First-principles data

Within r2SCAN+rVV10, NiCp2 adsorbed on hydroxylated monoclinic HfO2(-111), with 2.3 terminal OH and 2.3 bridging OH per nm² (coverage 0.76 per nm², intact) is found to have a shortest interfacial C-Hf bond, adsorbate C to substrate Hf of 2.79 Å, a largest Ni-C bond length change, adsorbed minus free molecule of 0.025 Å and a largest change in C–C bond distance upon adsorption of 0.014 Å.